EuGa2O7B2 in C2 | r²SCAN | minimum boron–oxygen bond distance d_min: 1.37 Å | minimum gallium–oxygen bond distance d_min: 1.76 Å | minimum europium–oxygen bond distance d_min: 2.52 Å